Computed values

## Pt6CoNiSi8 (Cm)
r2SCAN meta-GGA results
remark: doubtful: it includes the strain energy of another functional's geometry
energy of mixing ΔE_mix (reference states: Pt3NiSi4 and Pt3CoSi4, both in space group Cmc21): 0.165 meV per atom